crystal  space group  case  theory  remark  result
initially bare Mo(110), then modified (added N: 3.6 per nm²)  -  recoil ejection of N from the surface, kick along the outward normal to the N atom, which has 3 N-Mo bonds to the surface and is outermost, 0.84 nm² cell at 0 K, one trajectory after a recoil of 7.295 eV  r2SCAN molecular dynamics  -  instantaneous restoring force experienced by N at time 5.59 fs 5.52 eV/Å; instantaneous restoring force experienced by N at time 12.78 fs 4.72 eV/Å; instantaneous restoring force experienced by N at time 24.02 fs 1.70 eV/Å; instantaneous restoring force experienced by N at time 40.22 fs 0.61 eV/Å; instantaneous restoring force experienced by N at time 59.87 fs 0.16 eV/Å
α-quartz SiO2  P3221  C on O's site next to a vacancy of O, net spin 2 μB at charge 0 and 1 μB at charge -1  r²SCAN  the spin is unsure; a lower electronic state was found; such values missed their lab check  structural relaxation energy of the q = 0 state from the atomic positions of the q = -1 state 1.13 eV; Huang–Rhys factor on the q = 0 potential energy surface, starting from the q = -1 structure 18; accepting-mode phonon energy ħΩ for charge state 0, along the 0/-1 configuration coordinate 52 meV; structural relaxation energy of the q = -1 state from the atomic positions of the q = 0 state 1.16 eV; Huang–Rhys factor on the q = -1 potential energy surface, starting from the q = 0 structure 18; accepting-mode phonon energy ħΩ for charge state -1, along the 0/-1 configuration coordinate 56 meV
SiH2Cl2* → SiHCl2* + H* step on a CoSi(100) slab with Co/Si termination and 2.6 acac per nm² already adsorbed  -  1.56 nm² cell, acac: acetylacetonate  r2SCAN+rVV10//rev-vdW-DF2  the same calculation in rev-vdW-DF2 missed its lab check on clean surfaces' barriers; it may split as it lands; the slab's lower magnetic state isn't used  barrier height from the adsorbed reactant to the transition state 0.00 eV
4H-SiC  -  As substituting for Si complexed with vanadium substituting for Si, most stable configuration of each charge state  DD-r2SCAN  the pair may not be bound; not checked against measurements  charge-state +2 relaxation volume, Fermi level pinned to the valence band edge 4.1 Å3; relaxation volume at charge +2, Fermi level at the bottom of the conduction band 5.0 Å3; linear strain dependence of the formation energy under in-plane biaxial tension on (001), defect charge +2, Fermi level pinned at the valence band edge -196 meV/%; lowest slope of formation energy vs. tensile strain among defect orientations, uniaxial stress along [100], charge +2, Fermi level at the valence band maximum -79 meV/%; strain coefficient of the formation energy (tension positive) for uniaxial loading along [100] with free lateral relaxation, most positive over orientations, charge +2, Fermi level at EV -78 meV/%